| crystal | space group | system | theory | remark | mean electron effective mass [electron masses] |
|---|---|---|---|---|---|
| SnGeSe2 | - | sheet | DFT-PBEsol | doubtful: the k-points may have missed a band edge, or a crossing of bands | 1.27 |
| AlGa₂N₃ | P3m1 | sheared by +2.25% between the [11̄00] and [0001] axes | WC | - | 0.19 |
| Ti₃HfO₈ | C222 | at p = 4 GPa | GFN1-xTB (tight binding) | doubtful | 1.10 |
| anti-CdCl2-type Cs₂O | R3̄m | at p = 4 GPa | DFT (r2SCAN) | - | 0.35 |
| W₂ZnMgO₈ | P2 | - | DFT-PBE | - | 1.72 |
| TiZrO₄ | Cmmm | (001)-plane biaxial strain: +1%, cell clamped out of plane | DFT (LDA) | doubtful | 0.88 |
| Al₂BiScO₆ | P3̄m1 | - | DFT-PBEsol | - | 0.43 |
| GeSiO₄ | P6₃ | at p = 9 GPa | DFT-PBEsol | - | 0.79 |
| β-Zn2V2O7 | C2/m | at 6 GPa | DFT-PBE | - | 1.36 |
| AlGa₂P₃ | Imm2 | - | rSCAN | doubtful | 0.38 |
| Ba₂OFCl | Cmme | - | DFT-PBEsol | - | 0.49 |
| SnHfCl₈ | P2 | - | PBE+D3(BJ) | doubtful | 3.09 |